- ScGaO3 (P6_3/mmc), uniaxial [0001] strain of -1%: DFT (PBEsol) mean transverse strain ε_trans 0.325 %
- low cristobalite (silicon dioxide), uniaxial [001] strain of -0.5%: DFT (PBE) mean transverse strain ε_trans -0.017 %
- Co2AgPd (P-6m2), uniaxial [1-100] strain of +0.8%: DFT (PBE) mean transverse strain ε_trans -0.246 %
- CuRh2O4 (Fd-3m), +1.5% uniaxial strain along [110]: DFT (PBEsol) (remark: doubtful) mean transverse strain ε_trans -0.695 %
- La2AgCuSi2 (P-6m2), uniaxial [0001] strain of +0.8%: DFT (PBEsol) mean transverse strain ε_trans -0.196 %
- ScInN2 (P-3m1), -2.4% uniaxial strain along [0001]: DFT (PBE) mean transverse strain ε_trans 0.498 %
- In3AlGa2N6 (P31m), uniaxial [0001] strain of +1.5%: DFT (PBEsol) mean transverse strain ε_trans -0.372 %
- Ba2LaTaO6 (R-3), uniaxial [0001] strain of -1.5%: DFT (PBE) mean transverse strain ε_trans 0.422 %
- ordered Hf0.4Ti0.6N (R-3m), uniaxial [0001] strain of +2%: DFT (PBEsol) mean transverse strain ε_trans -0.549 %
- SnSiC2 (P3m1), -2% uniaxial strain along [0001]: DFT (PBEsol) mean transverse strain ε_trans 0.327 %
- W2Ni3Si Laves phase, uniaxial [0001] strain of -1%: DFT (PBE) mean transverse strain ε_trans 0.273 %
- rutile stannic oxide (P4_2/mnm), uniaxial [001] strain of +1%: DFT (PBEsol) mean transverse strain ε_trans -0.364 %
- bismuth tantalate (I4_1/amd), uniaxial [001] strain of -3%: DFT (PBEsol) mean transverse strain ε_trans 1.000 %
- GeSi2 (P3m1), -3% uniaxial strain along [0001]: DFT (PBEsol) mean transverse strain ε_trans 0.571 %
- germanium diselenide (I-42d), uniaxial [001] strain of +4.5%: DFT (PBE) mean transverse strain ε_trans -2.475 %
- Cd2PI (P3m1), uniaxial [11-20] strain of +1%: DFT (PBEsol) mean transverse strain ε_trans -0.335 %
- Pb4Sb2S5Te2 (R-3m), uniaxial [1-100] strain of -1.6%: r²SCAN+rVV10 mean transverse strain ε_trans 0.523 %
- HfTa3C2N2 (P3m1), uniaxial [0001] strain of -2.4%: DFT (PBE) mean transverse strain ε_trans 0.730 %
- NiAs-type nickel antimonide, uniaxial [0001] strain of +2%: DFT (r2SCAN) mean transverse strain ε_trans -0.516 %
- Hf2ZrMoN4 (P3m1), uniaxial [11-20] strain of +0.8%: DFT (PBEsol) mean transverse strain ε_trans -0.180 %
- Li5NCl2 (R-3m), uniaxial [1-100] strain of +0.75%: DFT (r2SCAN) mean transverse strain ε_trans -0.152 %
- cadmium tin phosphide (P3m1), uniaxial [11-20] strain of +1.5%: DFT (PBEsol) mean transverse strain ε_trans -0.553 %
- ordered Hf0.5Zr0.5N (P4/mmm), uniaxial [110] strain of -1%: DFT (PBE) mean transverse strain ε_trans 0.177 %
- PtAg (P-6m2), uniaxial [0001] strain of +1.5%: DFT (PBEsol) mean transverse strain ε_trans -0.357 %
- Li2MgMn3O8 (R-3m), uniaxial [0001] strain of +2.4%: DFT (PBEsol) mean transverse strain ε_trans -0.346 %
- PtHg2 (P4/mmm), -1.5% uniaxial strain along [110]: DFT (r2SCAN) mean transverse strain ε_trans 0.622 %
- W3MoB8 (P3m1), +1.6% uniaxial strain along [0001]: DFT (PBE) mean transverse strain ε_trans -0.375 %
- NbAl5 (P6_322), uniaxial [0001] strain of +1.6%: DFT (PBE) mean transverse strain ε_trans -0.509 %
- Mg2CdPI2Cl (P4/mmm), uniaxial [001] strain of -2%: DFT (PBE) mean transverse strain ε_trans 0.408 %
- Cu2TlInSe4 (I-4), uniaxial [001] strain of +2.4%: DFT (PBE) mean transverse strain ε_trans -0.919 %
- ordered Ge0.9Si0.1 (R3m), uniaxial [11-20] strain of +1%: DFT-LDA mean transverse strain ε_trans -0.200 %
- TiNbAlC (P-3m1), uniaxial [1-100] strain of +2.4%: DFT-LDA mean transverse strain ε_trans -0.518 %